Simulation summary

* monoclinic Sn2HfRuO6 in C2/m: DFT (PBEsol) formation energy -1.79 eV per atom
* hexagonal Zn4InScO7 in P63/mmc: DFT (PBE) formation energy -1.81 eV per atom